Calculated properties

MnCr2Se3S in Cm | DFT-r2SCAN | average on-site force constant of Mn 69 N/m | average on-site force constant of Cr 166 N/m | average on-site force constant of Se 120 N/m | average on-site force constant of S 136 N/m